SrEuAg2Cu2Ge4 (C222, orthorhombic) | DFT (PBEsol) | energy of mixing from SrAgCuGe2 and EuAgCuGe2 in the I-4m2 structure: 2.441 meV/atom | Poisson's ratio (Hill average): 0.282 | longitudinal speed of sound in a polycrystal: 4.248 km/s | transverse speed of sound in a polycrystal: 2.340 km/s | elastic Debye temperature: 290.8 K